TiPd3Zn in No. 15 was studied in r2SCAN, where its computed E_gap equals 0.00 eV.